{"compound": "AlPO4", "space_group": "P21", "method": "HSE06", "theoretical direct band gap [eV]": 7.325}
{"compound": "zinc-blende GaSb", "system": "(110) facet, t_film = 8.6 Å", "method": "PBE", "theoretical energy band gap [eV]": 0.62, "experiment": "bulk GaSb (zincblende, F-43m): band gap 0.67 eV (300 K)"}
{"compound": "CoNbTe2", "space_group": "P21/c", "method": "r2SCAN", "remark": "doubtful: it includes the strain energy of another functional's geometry", "enthalpy of formation [eV/atom]": -0.34}
{"compound": "Cu3Au-type AuAg3", "system": "(111) facet, t_film = 4.8 Å", "method": "PW91", "remark": "doubtful: it includes the strain energy of another functional's geometry", "E_surf [J/m²]": 0.72}
{"compound": "LiNiO2", "space_group": "I41/amd", "system": "Ge substituting for Ni, 12.5% Ge", "method": "PBE", "a-axis lattice constant [Å]": 4.022, "c lattice constant [Å]": 8.410, "mean dopant-site bond length (CN = 6) [Å]": 1.933, "per-atom volume change ΔV/V_0 [%]": 1.602}
{"compound": "Zr2HfS6", "space_group": "P-3m1", "system": "(11-20) facet, t_film = 7.0 Å", "method": "LDA", "theoretical energy band gap [eV]": 1.01}
{"compound": "Se2S", "space_group": "C2", "method": "r2SCAN+D3(BJ)", "remark": "doubtful: it relaxed to a cell whose proportions differ from the given one's by over 8%", "m_h* (harmonic average over directions) [m_e]": 0.494, "mixing energy relative to Se and S in the P3221 structure [meV/atom]": 25.00}
{"compound": "WTaC2", "space_group": "Pmm2", "system": "neutral vacancy on the tantalum sublattice, 32-atom host supercell", "method": "rev-vdW-DF2", "D(E) averaged from about 0.4 eV below to about 0.4 eV above E_F [states/eV per atom]": 0.456}
{"compound": "cuprite Cu2O", "system": "(111) facet, t_film = 9.8 Å", "method": "PBE", "electron affinity [eV]": 4.38, "experiment": "Cu2O (cuprite, Pn-3m): electron affinity 3.1 eV (300 K, approximate value)"}
{"compound": "Sn2SeTe", "space_group": "R-3m", "system": "neutral vacancy on the selenium sublattice, 28-atom host supercell", "method": "PBE0", "total spin moment per cell [μ_B]": 0.000, "max. atomic spin moment m_s [μ_B]": 0.000}
{"compound": "SnAg3", "space_group": "Pmmn", "system": "(100) facet, t_film = 9.5 Å", "method": "LDA", "mean nearest-neighbour distance [Å]": 2.866, "slab thickness between the outermost nuclei [Å]": 7.234, "separation of the closest pair of atoms [Å]": 2.844}
{"compound": "Zr2HfCN2", "space_group": "I4mm", "method": "PBE", "a-axis lattice constant [Å]": 3.257, "c lattice constant [Å]": 13.91, "ρ [g/cm3]": 9.022, "mean nearest-neighbour distance [Å]": 2.287, "separation of the closest pair of atoms [Å]": 2.258}
{"compound": "CoNaF4", "space_group": "Cmmm", "system": "(010) facet, t_film = 10.7 Å", "method": "PBEsol", "mean nearest-neighbour distance [Å]": 1.957, "slab thickness between the outermost nuclei [Å]": 9.739, "separation of the closest pair of atoms [Å]": 1.815}
{"compound": "tetragonal GeS2", "space_group": "I-42d", "system": "(110) facet, t_film = 7.9 Å", "method": "rev-vdW-DF2", "remark": "doubtful: it includes the strain energy of another functional's geometry", "E_surf [J/m²]": 0.70}
{"compound": "AlGaInN3", "space_group": "P3m1", "system": "(11-20) facet, t_film = 4.9 Å", "method": "PBEsol", "ionization energy [eV]": 5.19}
{"compound": "BaMn2Sb2", "space_group": "I4/mmm", "system": "K substituting for Ba, 1 in 5", "method": "PBEsol", "ΔE_sub [eV]": 1.47}
{"compound": "In4SbP3", "space_group": "P-43m", "method": "PBEsol", "ρ [g/cm3]": 5.074, "mean nearest-neighbour distance [Å]": 2.597, "a-axis lattice constant [Å]": 6.042, "mean interatomic distance between phosphorus and its 4 nearest neighbouring atoms [Å]": 2.577, "mean interatomic distance between antimony and its 4 nearest neighbouring atoms [Å]": 2.743}
{"compound": "GeSi3", "space_group": "P3m1", "system": "neutral vacancy on the silicon sublattice (site 6 of 12), 48-atom host supercell", "method": "r2SCAN+rVV10", "remark": "doubtful", "total spin moment per cell [μ_B]": 0.217, "max. atomic spin moment m_s [μ_B]": 0.030}
{"compound": "TiSiC2", "space_group": "P3m1", "system": "(11-20) facet, t_film = 9.7 Å", "method": "HSE03", "ionization energy [eV]": 4.47}
{"compound": "Mg2Si", "space_group": "Fm-3m", "system": "(110) surface, 9.0 Å film", "method": "WC", "ionization energy [eV]": 3.83}
{"compound": "SnNi3", "space_group": "Pmmn", "system": "neutral vacancy on the nickel sublattice (site 1 of 2), supercell size: 32 atoms, chemical potential limit: Sn-rich", "method": "PBEsol", "formation energy [eV]": 0.56}
{"compound": "InBi2SbS2Te4", "system": "magnesium-on-bismuth substitution (site 2 of 2) in a sheet, sublattice concentration 1/4", "method": "PBE", "remark": "doubtful", "total spin moment per cell [μ_B]": 0.059, "max. atomic spin moment m_s [μ_B]": 0.004}
{"compound": "WSSe", "system": "chlorine-on-sulfur substitution in a sheet, sublattice concentration 1/12", "method": "PBEsol", "a-axis lattice constant [Å]": 3.203, "unit-cell parameter b [Å]": 5.539, "out-of-plane distance between the outermost atoms [Å]": 3.422, "mean dopant-site bond length (CN = 3) [Å]": 2.490, "per-atom area change ΔA/A_0 [%]": -0.313}
{"compound": "Ag2Mg3Li3", "space_group": "Amm2", "system": "cadmium-on-lithium substitution (site 1 of 2), sublattice concentration 1/12", "method": "PBE", "D(E) averaged from about 0.4 eV below to about 0.4 eV above E_F [states/eV per atom]": 0.353}
{"compound": "TaMoN2", "space_group": "Imm2", "system": "(100) surface, 5.8 Å film", "method": "MACE-MPA-0 (machine-learned potential)", "E_surf [J/m²]": 2.08}
{"compound": "L10 PdZn", "space_group": "P4/mmm", "system": "(101) surface, 13.3 Å film", "method": "PBE", "E_surf [J/m²]": 1.15}
{"compound": "W3VSi8", "space_group": "Immm", "system": "(010) facet, t_film = 7.9 Å", "method": "r2SCAN+rVV10", "D(E) averaged from about 0.2 eV below to about 0.2 eV above E_F [states/eV per atom]": 0.585}
{"compound": "BiSbTe3", "space_group": "P2/m", "method": "PBE+D3", "enthalpy of formation [eV/atom]": -0.19}
{"compound": "ZrNb5CN5", "space_group": "P3m1", "method": "PBEsol", "D(E) averaged from about 0.4 eV below to about 0.4 eV above E_F [states/eV per atom]": 0.287}
{"compound": "MnAs", "space_group": "Pnma", "system": "(100) facet, t_film = 5.4 Å", "method": "PBEsol", "E_surf [J/m²]": 2.06}
{"compound": "SnSiGe2", "space_group": "P1", "system": "neutral Ge-on-Si antisite (site 3 of 3), 24-atom cell", "method": "PBE", "theoretical occupied-unoccupied gap [eV]": 0.000}
{"compound": "B2 CsI", "system": "(110) facet, t_film = 12.7 Å", "method": "LDA", "theoretical direct band gap [eV]": 3.333, "experiment": "CsI (B2 (CsCl type), Pm-3m): band gap 6.4 eV (at zero pressure)"}